Simulation summary

At the r²SCAN+D3(BJ) level, Bi3SbSe8 [P1, #1] shows a mean distance from Bi to its 5 nearest neighbours of 2.900 Å. According to DFT-LDA, ZnNi4 [I4/m, #87] (remark: doubtful: it includes the strain energy of another functional's geometry) has a formation energy of -0.11 eV per atom. According to TM, a (001)-oriented surface of Al4FeSc2Ge2 [I4/mmm, #139] (slab thickness = 9.4 Å) has a surface energy of 1.04 J/m². At the r²SCAN+D3(BJ) level, W_{Mo}⁰ in MoWSSe3 [P21/m, #11] (cell size N_atoms = 24) shows a mean outward shift of the defect site's first shell of neighbours of -0.001 Å and a largest shift of a host atom of 0.008 Å. At the r²SCAN+D3(BJ) level, a freestanding sheet of Mo2TiS3Se3 [Cm, #8] (2L) shows a cleavage energy of 0.48 J/m². At the HISS level, a (010)-oriented film of AlGa2Ru3 (film thickness ~13 Å, {110}-oriented with respect to the parent cubic axes, Si in place of the outermost Ga) shows a work function of 4.78 eV. At the PET-MAD-S 1.6 (machine-learned potential) level, InKH [R-3m, #166] shows a lowest optical phonon at the zone centre (negative if imaginary) of 99.25 cm⁻¹. According to r²SCAN+rVV10, Co_{Pt} in PtFr2H2 [I4/mmm, #139] (1 in every 5 substituted) has a net spin moment of the cell of 1 μB and a largest spin moment on one atom of 1.151 μB. According to vdW-DF-cx, a (010)-oriented film of Zn3ZrSc (film thickness ~13 Å, plane indexed on the ordered lattice) has a calculated band gap of 0.00 eV. According to r²SCAN+SOC, Ge_{In} in InLa3O [R-3m, #166] (1 in every 7 substituted) has a density of states within about 0.4 eV of the Fermi level of 0.712 states/eV per atom. According to rev-vdW-DF2, GeSbSe3 [R-3, #148] has a formation energy of -0.25 eV per atom. At the PET-OMAD-S (machine-learned potential) level, AuAg5Pt9 [Cm, #8] shows a formation energy of 0.00 eV per atom. According to HSE06 hybrid DFT, a (100)-oriented surface of AlGa2PtLa [Imm2, #44] (slab thickness = 12.8 Å) has a work function of 4.00 eV. At the DFT-LDA level, a (010)-oriented surface of Ti2ScN3 [Immm, #71] (slab thickness = 6.4 Å) shows a work function of 3.13 eV. At the HSE06 hybrid DFT level, V_{Mg}⁰ in Mg3BN3 [P63/m, #176] (cell size N_atoms = 28) shows a mean outward shift of the defect site's first shell of neighbours of 0.104 Å and a largest shift of a host atom of 0.569 Å. According to HSE06 hybrid DFT, ZnCaBaNSb [P21/m, #11] has an energy of mixing from Ca2ZnNSb and Ba2ZnNSb in the P21/m structure of -15.20 meV/atom.